Simulation summary

With N12-SX, we obtain for CsHSe(100) (space group P2_1/m, No. 11) (9.5 Å slab) an ionization potential (IP) of 4.59 eV.
With HSE06, we obtain for a neutral C-on-N antisite defect in NiCsC2N2Br (space group I4/mmm, No. 139) (28-atom host supercell) (remark: doubtful) a theoretical largest E_g near the Fermi energy of 1.420 eV.
With HISS, we obtain for a Zn-on-Mg substitution in Bi3Mg4Cs (space group P4/mmm, No. 123) (site fraction 1/16) a theoretical largest E_g near the Fermi energy of 1.303 eV and a theoretical electronic gap between occupied and empty levels of 1.303 eV.
Calculations on a S-on-Se substitution (site 2 of 4) in a sheet of Mo2WSe4Te2 (site fraction 1/12) with optB86b-vdW (remark: doubtful) yield an ionization potential (IP) of 5.57 eV.
With r2SCAN, we obtain for CuYBC(100) (space group P4/nmm, No. 129) (5.3 Å slab) a workfunction of 3.68 eV.
Calculations on the (110) surface of Fe2Co2Ni (space group I4mm) (6.9 Å film) with r2SCAN+rVV10 (remark: doubtful: it includes the strain energy of another functional's geometry) yield a surface energy γ of 2.74 J m⁻².
Calculations on a Li-on-Cu substitution (4-fold site) in Al4Cu3PdLa2 (space group C222, No. 21) (site fraction 1/9) with r2SCAN yield a mean density of states in a window of roughly ±0.4 eV centred on E_F of 0.619 states/eV per atom.
With PBEsol, we obtain for Ba2CdAsBi(100) (space group Cmc2_1, No. 36) (4.7 Å slab) a surface energy γ of 0.58 J m⁻².